Simulation summary

1. amorphous HfO<sub>2</sub> film on amorphous InGaZn<sub>4</sub>O<sub>7</sub>, O atom (bonded to 3 Zn at 1.97 to 2.06 Å and 1 In at 2.07 Å; 4.4 Å from the defect's centre; 2.8 Å into the amorphous InGaZn4O7 from the interface) at an O vacancy (charge +2; 0.6 Å into the amorphous InGaZn4O7 from the interface) in a stack: r2SCAN ΔSCF on HSE06 geometries (remark: atoms' shifts narrowly missed their lab check; one small model of the interface; includes a wider rearrangement of the stack) O 1s core-level shift with respect to the mean binding energy in the interior of a-InGaZn<sub>4</sub>O<sub>7</sub> without the defect 0.31 eV